Calculations on Sb substituting for Se (site 1 of 3) in Sn4S5Se3 in P1 (1 in 6) with PBE+D3 (remark: doubtful: it includes the strain energy of another functional's geometry) yield a substitution energy of 1.3 eV. With MACE-MPA-0 (machine-learned potential), we obtain for a Na_Ca center in CaMgC2N4 in C2/m, #12 (1/4 substitution) a substitution energy of 2.5 eV.